Calculated properties

r²SCAN+rVV10 run on ordered Hg0.25Zn0.75Te (Pmn2_1, #31) finished: density = 6.36 g/cc, energy above the convex hull of competing phases = 9 meV/atom, cohesive energy per atom = 2.41 eV atom⁻¹
r2SCAN meta-GGA run on AlHf3N4 (Pm-3m, #221) finished: bulk modulus B = 256 GPa
r2SCAN meta-GGA run on (110)-oriented NiMnFeO4 surface (Imma, #74) finished: ionization potential (IP) = 4.96 eV
Boltzmann equation in r²SCAN, with Hg's mass set to 24.3 run on Cu2HgSiSeS3 (Cm), temperature: 300, mass of: Hg, mass: 24.3 finished: coherence fraction κC/(κP + κC) at 300 K from r2SCAN BTE calculations with one element's mass modified = 7.11 %, 4-phonon to total scattering rate ratio τ_4ph⁻¹/τ_tot⁻¹ for heat-carrying modes with one element's mass rescaled (phonon BTE, r2SCAN, 300 K) = 19.3 %, phonon mean free path at 50% cumulative lattice thermal conductivity at 300 K (BTE, r2SCAN, one element's mass changed) = 59.4 nm, κL along a at 300 K (BTE, r2SCAN, one element's mass modified) = 2.67 W/mK, b-direction κph at 300 K from the Peierls–Boltzmann equation at the r²SCAN level, with one element assigned a different atomic mass = 2.76 W/mK, κph ∥ c (300 K, phonon BTE, DFT-r2SCAN, modified mass for one element) = 2.01 W/mK